Computed values

DFT-r2SCAN predicts that β-Ga2O3 (C2/m) with Ta on 2.5% of the Ga sites (9.5×10²⁰ cm⁻³) (periodic array of neutral dopants, site beside 6 O, at the undoped r2SCAN lattice, no spin-orbit coupling) (remark: the same calculation in HSE06 missed its lab check) has a BM shift (undoped host, RBA, same electron density n) of 1.048 eV, an optical effective mass m*_opt from rigidly filling the undoped host's conduction band with as many electrons of 0.426 mₑ and an unscreened plasma energy Ep for an equal density of conduction electrons in the frozen band structure of the undoped crystal of 1.76 eV.

TASK on r2SCAN geometries gives tetragonal SnO2 (P42/mnm) with 2.08% of the O atoms replaced by Br (1.1×10²¹ cm⁻³) (periodic array of neutral dopants, at the undoped r2SCAN lattice, site symmetry m, no spin-orbit coupling) (remark: the same calculation in HSE06 missed its lab check; another form is close in energy, and other methods may prefer it) a BM shift (undoped host, RBA, same electron density n) of 1.405 eV, an optical effective mass m*_opt from rigidly filling the undoped host's conduction band with as many electrons of 0.414 mₑ and an unscreened plasma energy Ep for an equal density of conduction electrons in the frozen band structure of the undoped crystal of 1.96 eV.